Al5As4In2P3 [R3m] (+1% biaxial strain in the (0001) plane) was studied in PBEsol, where its lowest zone-center optical phonon frequency (negative if imaginary) equals 33.38 cm⁻¹.